Crystal  Functional  Valence band offset Ev(SnNb2O6) − Ev(Ca3Ti2O7) [eV]  Conduction band offset Ec(SnNb2O6) − Ec(Ca3Ti2O7) [eV]
foordite tin niobate (100)/Ruddlesden-Popper Ca3Ti2O7(110) stack  r2SCAN+rVV10 with HSE06 band edges  1.65  0.0973